NiAs₂S₄ (P2₁/c) / r²SCAN+rVV10 / formation enthalpy: -0.22 eV per atom
Sn₄Pd₃Fe₂Ti₄ (P4₂/nmc) / DFT (r2SCAN) / bulk modulus K: 126 GPa
RuMnLiO₄ (P3₁21) / r²SCAN+U / ρ: 5.09 g/cc / energy above the convex hull of competing phases: 59 meV atom⁻¹ / DOS(E_F): 0.31 per eV per atom
Bi₂O₃ (P3) / DFT (r2SCAN) / net spin moment: 0.00 μB/atom
Cr2GeC MAX phase (P63/mmc), no spin / DFT (r2SCAN) / ρ: 7.13 g/cc / cohesive energy: 4.55 eV per atom / DOS(E_F): 0.846 per eV per atom; vs lab value: Cr2GeC (P63/mmc): density 6.88 g/cm³ (theoretical density from lattice parameters)
ScTaO3S (P2/c) / r²SCAN+rVV10 / formation enthalpy: -2.97 eV per atom
Pd₃IrMn₄ (I4mm) / DFT (r2SCAN) / formation enthalpy: -0.36 eV per atom
NiY₂SrO₅ (P2₁/c) / r²SCAN+U / net spin moment: 0.00 μB/atom